DFT results

With rVV10, we obtain for GaAsP2Te6 (space group R3) a formation energy per atom of 0.08 eV atom⁻¹.
With PBE+U, we obtain for La3ScMn2O8 (space group P4mm) a formation energy per atom of -3.17 eV atom⁻¹.
With PBEsol, we obtain for Mn3Ir3Sn2 (space group P4mm) a formation energy per atom of 0.03 eV atom⁻¹.
With PBEsol, we obtain for Ba1 Br1 Cl1 O6 (space group Cc) a formation energy per atom of -0.88 eV atom⁻¹.